DFT results

Q: What does DFT (r2SCAN) give for decohesion at a (111) layer of titanium atoms substituting for silicon in Si (silicon) [Fd3̄m, cubic] (1 Ti per 4 primitive in-plane unit cells (planar density 1.95 × 10¹⁴ cm⁻²), electrically neutral cell, fracture plane between layers 2.36 Å apart, Ti inside the crystal before fracture) (remark: on a k-mesh that may miss the band edges)?
A: The calculated electronic gap (incl. any defect levels) is 0.58 eV.